Simulation summary

According to DFT-PBEsol, zircon-type holmium orthovanadate (100) (3.6 Å film) has a mean distance to the closest neighbouring atom of 1.799 angstrom, an extent of the slab's atomic coordinates along the surface normal of 2.520 angstrom and a shortest interatomic contact of 1.691 angstrom.
According to DFT-r2SCAN, Au2ZnAl2 (100) (space group Pmmn) (10.7 Å film) has a mean distance to the closest neighbouring atom of 2.575 angstrom, an extent of the slab's atomic coordinates along the surface normal of 9.038 angstrom and a shortest interatomic contact of 2.531 angstrom.
At the DFT-HSE06 level, Mg2Cd3Se2Te3 (010) (space group Imm2) (8.9 Å film) shows a mean distance to the closest neighbouring atom of 2.663 angstrom, an extent of the slab's atomic coordinates along the surface normal of 7.860 angstrom and a shortest interatomic contact of 2.534 angstrom.
According to DFT-HSE06, the (100) surface of InGa4AsSb4 (space group Imm2) (4.3 Å film) has a mean distance to the closest neighbouring atom of 2.557 angstrom, an extent of the slab's atomic coordinates along the surface normal of 3.212 angstrom and a shortest interatomic contact of 2.444 angstrom.
According to DFT-r2SCAN, Pt2Pd2Sn (100) (space group C2/m) (9.4 Å film) has a mean distance to the closest neighbouring atom of 2.713 angstrom, an extent of the slab's atomic coordinates along the surface normal of 8.427 angstrom and a shortest interatomic contact of 2.692 angstrom.
According to DFT-r2SCAN, ZrPS (100) (space group P4/nmm) (7.1 Å film) has a mean distance to the closest neighbouring atom of 2.572 angstrom, an extent of the slab's atomic coordinates along the surface normal of 5.752 angstrom and a shortest interatomic contact of 2.429 angstrom.
According to DFT-PBEsol, FeNbGe2 (100) (space group P4/nmm) (3.6 Å film) has a mean distance to the closest neighbouring atom of 2.429 angstrom, an extent of the slab's atomic coordinates along the surface normal of 2.204 angstrom and a shortest interatomic contact of 2.387 angstrom.
At the DFT-r2SCAN level, WRuNi2 (100) (space group I4/mmm) (5.4 Å film) shows a mean distance to the closest neighbouring atom of 2.516 angstrom, an extent of the slab's atomic coordinates along the surface normal of 3.599 angstrom and a shortest interatomic contact of 2.489 angstrom.
According to r2SCAN+D3(BJ), a sheet of TaMo3ReS10 (space group Cm) (2 layers) has a mean distance to the closest neighbouring atom of 2.399 angstrom, a vertical distance between the top and bottom atoms of 9.342 angstrom and a mean spacing of neighbouring layers of 6.171 angstrom.
At the DFT-r2SCAN level, Pt3Ni4 (010) (space group Immm) (5.4 Å film) shows a mean distance to the closest neighbouring atom of 2.522 angstrom, an extent of the slab's atomic coordinates along the surface normal of 3.523 angstrom and a shortest interatomic contact of 2.459 angstrom.
At the DFT-r2SCAN level, Sr2TaO4 (100) (space group I4/mmm) (4.0 Å film) shows a mean distance to the closest neighbouring atom of 2.050 angstrom, an extent of the slab's atomic coordinates along the surface normal of 3.785 angstrom and a shortest interatomic contact of 1.798 angstrom.
At the DFT-r2SCAN level, W3Mo2Ni (010) (space group Amm2) (4.8 Å film) shows a mean distance to the closest neighbouring atom of 2.488 angstrom, an extent of the slab's atomic coordinates along the surface normal of 4.141 angstrom and a shortest interatomic contact of 2.424 angstrom.